DFT results

1. HoNi₄As₂ (P4₂/mnm, tetragonal): r2SCAN meta-GGA unscreened Drude plasma frequency ħω_p 2.96 eV, lowest principal unscreened plasma frequency 2.56 eV, lowest plasmon energy 18.88 eV, plasmonic FOM (−Re ε/Im ε) at 633 nm 0.15, percentage of solar radiation absorbed by an opaque slab 44 %, visible light transmittance of a 10 nm film 34 %
2. Ag₃InHfTe₄ (P4̄3m, cubic): r²SCAN + SOC spin-orbit-induced spin splitting in the valence band 5 meV, spin-splitting energy ΔE (CB) 45 meV, k-linear conduction-band spin-splitting coefficient 0.58 eV Å
3. C₄H₈Cl₂CuN₂O₄ (C2/c, monoclinic): r²SCAN+rVV10 ΔH_f -0.5 eV/atom
4. La₃CoAl (C2/m, monoclinic): r2SCAN meta-GGA plasma energy ħω_p 2.20 eV, rms Fermi velocity ⟨v_F²⟩^(1/2) 2.66 ×10⁵ m/s, ρλ 29.5 ×10⁻¹⁶ Ω m², lowest Drude plasma frequency 1.82 eV, ħω_p (max) 2.64 eV, product of bulk resistivity and mean free path (ρ_0λ) along the optimal axis 21.0 ×10⁻¹⁶ Ω m²
5. NbVSb₄ (Cm, monoclinic): r2SCAN meta-GGA magnitude of the spin contribution to the vanadium magnetic moment in the presence of SOC 0.56 μB
6. Ba₂Nb₂O₇ (Cmc2₁, orthorhombic): r2SCAN meta-GGA ΔE(VB1–VB2) 0.00 eV
7. C₈H₁₄O₁₀ (P2₁/c, monoclinic): r²SCAN+rVV10 conduction-band effective mass at 6° from the c axis 6.2 m_e, electron eff. mass (6° off the (100) normal) 9.1 m_e
8. La5Pb3S (P63/mcm): r2SCAN meta-GGA logarithmic volume derivative of the magnetic moment 0.19, hydrostatic bulk modulus 54.2 GPa
9. BaAuF6 (C2/m): r2SCAN meta-GGA net spin moment 0.0 Bohr magnetons per atom
10. NbNiSb (Pnma, orthorhombic): r2SCAN meta-GGA per-atom electron population of the occupied Sb(5p) states 3.5, E_F-referenced center of mass of the occupied Sb 5p partial DOS -4.80 eV
11. CaRh₂Sb₂ (P4/nmm, tetragonal): r2SCAN meta-GGA calcium electric field gradient (V_zz) 0.56 ×10²¹ V/m², asymmetry parameter η of the Ca EFG tensor 0.00, absolute value of the nuclear quadrupole coupling constant of calcium 0.551 MHz, Ca NQR frequency ν_NQR (highest line) 0.118 MHz
12. SrRh₂Ga₂ (Fddd, orthorhombic): r2SCAN meta-GGA bulk modulus 87 GPa
13. PtAu2F8 (P21/c): r2SCAN meta-GGA effective electron mass in the b direction 2.1 m_e, electron m* at 11° relative to the a–b plane normal 2.8 m_e, effective mass m_n* for electrons 11° away from the a axis 9.4 m_e
14. Sc₃CoAl₅ (Amm2, orthorhombic): r2SCAN meta-GGA shortest Co–Al bond length 2.37 Å, shortest Sc–Al bond length 2.81 Å
15. Sc₂NiGe (P2₁/m, monoclinic): r2SCAN meta-GGA nickel electric field gradient (V_zz) 6.33 ×10²¹ V/m², asymmetry parameter η of the Ni EFG tensor 0.17, absolute value of the nuclear quadrupole coupling constant of nickel 24.8 MHz, Ni NQR frequency ν_NQR (highest line) 12.5 MHz, germanium electric field gradient (V_zz) 5.46 ×10²¹ V/m², asymmetry parameter η of the Ge EFG tensor 0.41
16. CaLa₂Cr₂Ti₂O₁₂ (C2, monoclinic): r²SCAN+U first-order pressure coefficient of the electronic gap 0.4 meV/GPa, theoretical volume deformation potential of the band gap a_V -0.07 eV, logarithmic volume derivative of the magnetic moment 0.54, hydrostatic bulk modulus 193 GPa
17. CaCu₃Si₂ (C2/m, monoclinic): r2SCAN meta-GGA calcium electric field gradient (V_zz) -0.26 ×10²¹ V/m², asymmetry parameter η of the Ca EFG tensor 0.15, absolute value of the nuclear quadrupole coupling constant of calcium 0.260 MHz, Ca NQR frequency ν_NQR (highest line) 0.056 MHz
18. ordered Sr₀.₅Ca₀.₅Al₂ (F4̄3m, cubic): r2SCAN meta-GGA strontium electric field gradient (V_zz) 0.00 ×10²¹ V/m², calcium electric field gradient (V_zz) 0.00 ×10²¹ V/m², aluminum electric field gradient (V_zz) 0.87 ×10²¹ V/m², asymmetry parameter η of the Al EFG tensor 0.00, absolute value of the nuclear quadrupole coupling constant of aluminum 3.09 MHz, Al NQR frequency ν_NQR (highest line) 0.928 MHz
19. HfGeSe (P4/nmm, tetragonal): r2SCAN meta-GGA C11 219 GPa, C12 67.2 GPa, C13 77.6 GPa, C33 178 GPa, C44 83.2 GPa, C66 108 GPa
20. Zn₅In (C2/m, monoclinic): r2SCAN meta-GGA R at λ = 450 nm 80 %, R at λ = 550 nm 76 %, R at λ = 633 nm 75 %, R at λ = 650 nm 74 %
21. BaTl₃ (Cmcm, orthorhombic): r2SCAN meta-GGA width of the photon-energy range with hyperbolic dispersion 0.00 eV, mean imaginary part of the interband dielectric function from 800 to 2500 nm 38
22. NaFe₂Cl₆ (C2, monoclinic): r²SCAN+U+rVV10 ΔH_f -1.3 eV/atom
23. AgGeCl₃ (R3c, rhombohedral): r²SCAN+rVV10 shifted to the HSE06 gap refractive index for 589 nm light polarised normal to the c axis 2.08, RI at 589 nm (along c) 2.02
24. BaCaMgSbP (Cmc2₁, orthorhombic): r²SCAN+rVV10 ΔH_f -1.2 eV/atom